Simulation summary

Q: What does r2SCAN give for Al2Ga2AgMg2 [C2/m]?
A: The number of 4d electrons per silver atom in filled states is 9.8, the EF-referenced center of mass of the occupied Ag 4d partial DOS is -5.73 eV, the number of 4s electrons per gallium atom in filled states is 1.2, the EF-referenced center of mass of the occupied Ga 4s partial DOS is -6.61 eV, the number of 4p electrons per gallium atom in filled states is 2.7 and the EF-referenced center of mass of the occupied Ga 4p partial DOS is -3.49 eV.

Task: estimate the r2SCAN+SOC result for La2H2ICl3 [P3m1].
Answer: valence-band spin splitting Δv 0.00 meV and SOC-induced conduction-band spin splitting 15 meV

Task: estimate the r2SCAN+U result for ScCr(BO3)2 [R-3].
Answer: magnetic moment 0.30 Bohr magnetons per atom

Q: What does r2SCAN give for CrPd12Bi3 [P4/mmm]?
A: The ⟨V_Bader⟩(Cr) is 11.3 Å^3, the ⟨V_Bader⟩(Pd) is 16.6 Å^3 and the ⟨V_Bader⟩(Bi) is 18.6 Å^3.

Task: estimate the r2SCAN result for YSc3S4 [Cmmm].
Answer: Y 4d contribution to N(EF) in states per eV per Y atom 0.59, Sc 3d contribution to N(EF) in states per eV per Sc atom 0.94 and S 3p contribution to N(EF) in states per eV per S atom 0.069

Q: What does HSE06 give for C8H8Cl2N4Pd [P-1]?
A: The calculated bandgap is 3.65 eV.

Q: What does r2SCAN give for LaVS3 [Pnma]?
A: The calculated min. direct gap is 0.42 eV.

Task: estimate the r2SCAN result for ZnTa3 [P4/mmm].
Answer: ρ × λ (worst axis) 12.2 ×10⁻¹⁶ Ω m²

Task: estimate the r2SCAN result for LaAgTa2O7 [I-4m2].
Answer: bulk-to-shear modulus ratio 3.35, longitudinal wave velocity 4.62 km s⁻¹, shear-wave speed cs 2.14 km s⁻¹, average elastic wave velocity vm 2.41 km s⁻¹, Debye temp. 292 K and theoretical minimum κL 0.82 W m-1 K-1

Q: What does r2SCAN give for Sr2Ag2Au4Al [I4/mmm]?
A: The real part ε1 of the complex permittivity for 633 nm light is -8.8 and the imaginary part of the relative permittivity at 633 nm is 14.

Task: estimate the r2SCAN result for Ni9Hf2Sc [P4/mmm].
Answer: Sc 3d contribution to N(EF) in states per eV per Sc atom 0.064, Hf 5d contribution to N(EF) in states per eV per Hf atom 0.077 and Ni 3d contribution to N(EF) in states per eV per Ni atom 0.44

Task: estimate the HSE06 result for EuCs2Br4 [I4/mmm].
Answer: calculated bandgap 2.98 eV

Q: What does r2SCAN give for Mo4W5V4 [C2/m]?
A: The ε2^inter(3 eV) is 22 and the ε2^inter(5 eV) is 20.

Task: estimate the r2SCAN result for GaAgPdMg [F-43m].
Answer: real part ε1 of the complex permittivity for 633 nm light -9.4 and imaginary part of the relative permittivity at 633 nm 1.4

Q: What does r2SCAN+U give for VCrCa2O7 [Cm]?
A: The rigidity modulus is 30.2 GPa, the elastic modulus is 80.5 GPa, the Poisson's ratio σ is 0.33, the mass density is 3.05 g/cm³, the bulk modulus (K) is 77.1 GPa and the universal elastic anisotropy index is 1.6.

Task: estimate the r2SCAN result for PdMg7 [R-3m].
Answer: reflectivity at 450 nm 82 %, reflectivity at 550 nm 83 %, reflectivity at 633 nm 82 % and reflectivity at 650 nm 82 %

Task: estimate the r2SCAN result for YSc2GeC [P4/mmm] (remark: metallic, and in good metals electrons carry most of the heat).
Answer: bulk-to-shear modulus ratio 1.28, longitudinal wave velocity 6.73 km s⁻¹, shear-wave speed cs 4.17 km s⁻¹, average elastic wave velocity vm 4.59 km s⁻¹, Debye temp. 512 K and theoretical minimum κL 1.2 W m-1 K-1

Q: What does r2SCAN+rVV10 give for HgNa4Se3 [Cc]?
A: The calculated min. direct gap is 1.64 eV and the calculated Eg^SOC is 1.61 eV.

Task: estimate the r2SCAN+U result for Tl2CrSnF6 [Pmmn].
Answer: main component Vzz of the EFG tensor at Tl -6.49 ×10²¹ V/m², asymmetry parameter η of the Tl EFG tensor 0.25, main component Vzz of the EFG tensor at Cr -4.36 ×10²¹ V/m², asymmetry parameter η of the Cr EFG tensor 0.40, Cr NQCC (absolute value) 15.8 MHz and frequency of the uppermost Cr NQR line 8.11 MHz

Q: What does r2SCAN give for Rh3MgLa2Ge4 [P-4m2]?
A: The number of 5d electrons per lanthanum atom in filled states is 2.2, the EF-referenced center of mass of the occupied La 5d partial DOS is -2.41 eV, the number of 4f electrons per lanthanum atom in filled states is 0.2, the EF-referenced center of mass of the occupied La 4f partial DOS is -1.70 eV, the number of 4d electrons per rhodium atom in filled states is 8.4 and the EF-referenced center of mass of the occupied Rh 4d partial DOS is -2.47 eV.

Q: What does r2SCAN give for Au4InSb [Cm]?
A: The mean Bader charge on gold atoms is -0.37 e, the mean Bader charge on indium atoms is 0.90 e and the mean Bader charge on antimony atoms is 0.59 e.

Task: estimate the r2SCAN+rVV10 result for Cd2Mg2RbAs3 [R-3m].
Answer: number of 4p electrons per arsenic atom in filled states 4.8 and arsenic 4p band centre (filled states only, valence band top at zero) -2.46 eV

Q: What does r2SCAN give for Sc2MnAlC [P4/mmm]?
A: The Drude plasma frequency is 2.94 eV, the root-mean-square Fermi velocity is 4.48 ×10⁵ m/s, the ρ0λ product is 26.7 ×10⁻¹⁶ Ω m², the lowest free-carrier plasma energy is 2.42 eV, the maximum plasma energy ħω_p is 3.17 eV and the ρ × λ (best axis) is 23.6 ×10⁻¹⁶ Ω m².

Task: estimate the r2SCAN shifted to the HSE06 gap result for Ir2TiZrAs2 [Pm].
Answer: RI (long-wavelength limit) 3.93, high-frequency dielectric constant 15.4, 589 nm refractive index 4.64, zero-frequency electronic birefringence Δn(0) 0.016, birefringence at a wavelength of 589 nm 0.036 and lowest photon energy with direct absorption coefficient α_dir ≥ 1 μm⁻¹ 1.35 eV